* InAgSeTe (Cc, no. 9), (010) slab, 13.3 Å slab: TASK calculated band gap 1.62 eV